Calculated properties

r2SCAN ΔSCF on r2SCAN+rVV10 geometries run on hydroxylated wz-ZnO(0001) (5.6 μ-OH nm⁻²), surface O atom (bonded to H and 3 Zn; 0.1 Å above the adsorbate-free surface's top heavy atom) beside intact adsorbed iPrOH, adsorbed at a surface density of 0.92 × 10¹⁴ per cm² (remark: the slab has an unscreened polarization field; at best metastable, as a reacted form is lower; a bond of the surface opens) finished: final-state component of the O 1s CLS (referenced to the substrate line) = 1.04 eV
PBEsol ΔSCF on HSE06 geometries run on HfO2/SiO2/Si(001), O atom (bonded to 3 Hf at 1.96 to 2.07 Å; 1.5 Å from the defect's centre; 2.2 Å into the amorphous HfO2 from the SiO2/HfO2 interface nearest the channel's upper face) at an O vacancy (charge +2; 1.6 Å into the amorphous HfO2 from the SiO2/HfO2 interface nearest the channel's upper face) in a stack (remark: atoms' shifts narrowly missed their lab check; one small model of the interface; includes a wider rearrangement of the stack; atoms move off their sites; the defect has rebonded away from its first site; a final state kept from drawing electrons into an empty level; includes this model's interface dipole) finished: screening part of the O 1s core-level binding-energy shift vs. the average line in defect-free a-SiO2 on the channel's upper face = -1.08 eV